At the RPBE ΔSCF on r2SCAN+rVV10 geometries level, a surface Mo atom (bonded to H, O and 10 Mo; 1.2 Å below the adsorbate-free surface's top heavy atom) beside reacted imidazole (split into C3H3N2 (on Mo) and H (on Mo)) on 0.5 ML O(3-fold hollow)/Mo(110)-(2×1) (surface coverage 0.89 nm⁻²) (remark: its lab check passed, but had no case like this; other products may be lower) shows a Mo 3d5/2 core-electron binding energy (CEBE) from E_F on a scale anchored to one measured line of 228.02 eV and a XPS chemical shift of Mo 3d5/2 from the substrate component of 0.12 eV.